compound	symmetry	case	theory	remark	result
SnHgCuAgTe4	I-4	uniaxial strain ∥ [100]: +3%	GGA-PBEsol	-	volume 31.3 Å³ per atom
GaMgCr4	P4/nmm	-	r2SCAN+rVV10	not the ground state; doubtful: the cells may be in different spin or electronic states, so their differences needn't come from the stated change	density of states within about 0.4 eV of the Fermi energy 0.435 states/eV per atom
AsAlNSb	P3m1	lattice parameters set to InAlNSb values	LDA	doubtful	⟨v_F⟩ 7.255 10⁵ m/s
InCuPbS3	Cmcm	-	PET-OMat-S (machine-learned potential)	-	volume 21.4 Å³ per atom
PtSnTiS6	R3	+2% isotropic strain within the (0001) plane	TASK	-	reciprocal of the direction-averaged inverse hole effective mass 1.131 m_e
TiPtMo	Cmmm	-	SevenNet-l3i5 (machine-learned potential)	doubtful: it relaxed to a cell whose proportions differ from the given one's by over 8%	volume 15.7 Å³ per atom
Al8Pt4IrCo	C2/m	-2.4% isotropic strain within the (010) plane	PET-OMAD-S (machine-learned potential)	-	volume 14.3 Å³ per atom
Co2ZrEr	Fm-3m	-1.5% isotropic strain within the (110) plane	GGA-PBEsol	-	highest spin magnetic moment among all atomic sites 2.610 μ_B; average in-plane stress (tensile positive) -2.975 GPa
WAsS5	C2/c	-	MACE-MPA-0 (machine-learned potential)	-	volume 22.6 Å³ per atom
AuPtRh2Mg4	R-3m	+1% isotropic strain within the (0001) plane	r²SCAN	-	strain component in the direction normal to (0001) -0.538 %
Cd2AuAg7Sb	Cm	-	MACE-MPA-0 (machine-learned potential)	without LO-TO splitting	highest Γ-point phonon frequency 124 1/cm
VPbNO2	P4/mmm	lattice parameters set to PbTaNO2 values	GGA-PBEsol	-	magnetic moment per atom 0.00 Bohr magnetons per atom